Simulation summary

Compound & Symmetry & Case & Functional & Result \\
\hline
hcp Ag & P63/mmc & (11-20) surface, 4.3 Å film & SCC-DFTB (tight binding) & electronic density of states near the Fermi level (within about 0.2 eV) 0.385 states/eV per atom \\
AgP$_{2}$BiSe$_{6}$ & - & neutral antisite Bi on the Se sublattice (3-fold site) in a sheet, 30 atoms/cell & DFT (PBE) & out-of-plane distance between the outermost atoms 3.953 Å; largest displacement magnitude among host-lattice atoms 0.378 Å \\